DFT results

Crystal & Case & Method & Remark & Result \\
\hline
Si(110) with a monolayer of H (one on each outermost Si atom) & etch step (*Si)(*SiH)2SiF + H2O(g) → (*SiH)2SiF(OH) + *SiH (H2O breaking the Si-Si back bond), simulation box with 1.25 nm² in-plane area & transition-state theory on RPBE//r2SCAN+rVV10 & r2SCAN+rVV10 missed its lab check on barriers; a higher saddle may lie on the way & common logarithm of the rate in s⁻¹ per empty site for crossing the barrier from the gas at 1 Torr and 25 °C -22.9; common logarithm of the rate in s⁻¹ per empty site for crossing the barrier from the gas at 1 Torr and 250 °C -12.1; common logarithm of the rate in s⁻¹ per empty site for crossing the barrier from the gas at 1 Torr and 600 °C -6.1 \\
bare MgO(100) slab & etch step CH3F(g) → CH3 (on 1 O) + F (on 1 Mg) (CH3F breaking its C-F bond), simulation box with 1.41 nm² in-plane area & transition-state theory on r2SCAN+rVV10 & not checked against measurements & common logarithm of the rate in s⁻¹ per empty site for crossing the barrier from the gas at 1 Torr and 25 °C -28.2; common logarithm of the rate in s⁻¹ per empty site for crossing the barrier from the gas at 1 Torr and 250 °C -15.0; common logarithm of the rate in s⁻¹ per empty site for crossing the barrier from the gas at 1 Torr and 600 °C -7.7; log₁₀[k(25 °C)/s⁻¹] for reaction from the adsorbed complex -24.8; log₁₀[k(250 °C)/s⁻¹] for reaction from the adsorbed complex -9.0; log₁₀[k(600 °C)/s⁻¹] for reaction from the adsorbed complex -0.6 \\
Ge(110) with a monolayer of H (one on each outermost Ge atom) & etch step (*Ge)(*GeH)2GeH + H2O(g) → (*Ge)(*GeH)2Ge(OH) + H2(g) (H2O replacing H), simulation box with 1.36 nm² in-plane area & transition-state theory on r2SCAN+rVV10 & this method missed its lab check on barriers & common logarithm of the rate in s⁻¹ per empty site for crossing the barrier from the gas at 1 Torr and 25 °C -23.3; common logarithm of the rate in s⁻¹ per empty site for crossing the barrier from the gas at 1 Torr and 250 °C -12.2; common logarithm of the rate in s⁻¹ per empty site for crossing the barrier from the gas at 1 Torr and 600 °C -6.2; log₁₀[k(25 °C)/s⁻¹] for reaction from the adsorbed complex -17.2 \\
α-cristobalite SiO2(101) with 4.9 single silanols per nm² & reaction O-AlMe(OiPr)* + H → O-Al(OiPr)* + CH4 (ligand's removal by a hydrogen atom; following O-H* + AlMe2(OiPr) → O-AlMe(OiPr)* + CH4; the grafted Al is bonded to one O and one OH of the surface), 1.63 nm² cell & transition-state theory on RPBE//r2SCAN+rVV10 & not checked against measurements & lg(r/s⁻¹) per free surface site, gas → TS, 1 Torr, 100 °C -8.3; lg(r/s⁻¹) per free surface site, gas → TS, 1 Torr, 200 °C -5.7; lg(r/s⁻¹) per free surface site, gas → TS, 1 Torr, 300 °C -4.0; lg(r/s⁻¹) per free surface site, gas → TS, 1 Torr, 400 °C -2.8 \\
otherwise H-covered Si(001)-2×1 with rebonded SB steps & reaction Si2H6(g) → Si2H5* + H* (dissociative adsorption; Si2H5 goes to the Ge atom and H to the Si atom) at two neighbouring rebonded atoms at a step's foot (bare Si and bare Ge), 4.73 nm² cell & transition-state theory on HSE06-D3(BJ)//r2SCAN+rVV10 & r2SCAN+rVV10 missed its lab check on barriers & lg(r/s⁻¹) per free surface site, gas → TS, 1 Torr, 800 °C 4.5; lg(r/s⁻¹) per free surface site, gas → TS, 1 Torr, 1000 °C 4.1; lg(k/s⁻¹), adsorbed state → TS, at 400 °C 11.3; lg(k/s⁻¹), adsorbed state → TS, at 600 °C 11.5; lg(k/s⁻¹), adsorbed state → TS, at 800 °C 11.7; lg(k/s⁻¹), adsorbed state → TS, at 1000 °C 11.7 \\
otherwise H-covered 4H-SiC(000-1) with bilayer steps & reaction SiCl2(g) + CH3* → CH2(SiHCl2)* (insertion in a surface bond) at a surface Si atom at a step's edge, a neighbouring Si bears H, 2.62 nm² cell & transition-state theory on ωB97M-V//r2SCAN+rVV10 with a CCSD(T) cluster correction & not checked against measurements & lg(r/s⁻¹) per free surface site, gas → TS, 1 Torr, 1100 °C -4.3; lg(r/s⁻¹) per free surface site, gas → TS, 1 Torr, 1350 °C -3.3; lg(r/s⁻¹) per free surface site, gas → TS, 1 Torr, 1600 °C -2.5; lg(k/s⁻¹), adsorbed state → TS, at 1100 °C 4.8; lg(k/s⁻¹), adsorbed state → TS, at 1350 °C 6.0; lg(k/s⁻¹), adsorbed state → TS, at 1600 °C 6.9 \\
β-Si$_{3}$N$_{4}$(0001) bearing 6.0 NH$_{2}$ groups and 6.0 NH groups per nm² & reaction N-Hf(NH2)2(NMe2)* + NH3 → N-Hf(NH2)3* + HNMe2 (co-reactant's ligand exchange; following N-H* + Hf(NMe2)4 → N-Hf(NMe2)3* + HNMe2 and then N-Hf(NMe2)3* + NH3 → N-Hf(NH2)(NMe2)2* + HNMe2 and then N-Hf(NH2)(NMe2)2* + NH3 → N-Hf(NH2)2(NMe2)* + HNMe2; the grafted Hf is bonded to one N, one NH and one NH2 of the surface), slab model with a 1.50 nm² lateral cell & transition-state theory on rev-vdW-DF2//r2SCAN+rVV10 & r2SCAN+rVV10 missed its lab check on barriers; the products lie above the transition state & lg(r/s⁻¹) per free surface site, gas → TS, 1 Torr, 100 °C 0.7; lg(r/s⁻¹) per free surface site, gas → TS, 1 Torr, 200 °C 0.9; lg(r/s⁻¹) per free surface site, gas → TS, 1 Torr, 300 °C 1.1; lg(r/s⁻¹) per free surface site, gas → TS, 1 Torr, 400 °C 1.3; lg(k/s⁻¹), adsorbed state → TS, at 100 °C 3.6; lg(k/s⁻¹), adsorbed state → TS, at 200 °C 5.6 \\